First-principles data

According to r2SCAN+U, LaCrO4 (space group P21/c) has a calculated band-gap energy of 0.56 eV.
At the HSE level, LaAgOS (space group P4/nmm) shows a calculated band-gap energy of 2.36 eV.
At the r²SCAN level, Rh7Nb3 (space group #65) shows a calculated band-gap energy of 0.00 eV.
According to HSE06+D3, WSrN3 (space group #1) has a calculated band-gap energy of 2.11 eV.
At the evGW0 level, Hg4MgTe5 (space group #82) shows a calculated band-gap energy of 0.67 eV.
At the HSE level, AlAsO4 (space group I-4) shows a calculated band-gap energy of 6.61 eV.
At the HSE level, Mg2GeSiN4 (space group #31) shows a calculated band-gap energy of 4.00 eV.
According to HSE, Na2Sn(BO3)2 (space group R-3) has a calculated band-gap energy of 5.29 eV.